Within ωB97M-V//ωB97X-D3(BJ), the GaH2⁺ + F + 2e⁻ channel in electron ionization of gaseous GaH2F (remark: not checked against measurements) is found to have a reaction threshold energy from thermochemistry at 0 K of 12.61 eV.
the gas-phase ion-pair formation e⁻ + GeMe2Et → GeMe2⁻ + C2H5⁺ + e⁻ was studied in B2GP-PLYP-D3(BJ)//ωB97X-D3(BJ) (remark: not checked against measurements), where its reaction threshold energy from thermochemistry at 0 K equals 9.50 eV.
the CH3CCH2⁺ + H + 2e⁻ channel in electron ionization of gaseous C3H6 (parent molecule: propene) was studied in PBE0-D3(BJ)//ωB97X-D3(BJ), where its reaction threshold energy from thermochemistry at 0 K equals 11.90 eV.
Within CCSD(T)//ωB97X-D3(BJ), SH⁻ formation from gaseous SiCl(SH) by electron-induced ion-pair dissociation, leaving SiCl⁺ (remark: not checked against measurements) is found to have a reaction threshold energy from thermochemistry at 0 K of 8.67 eV.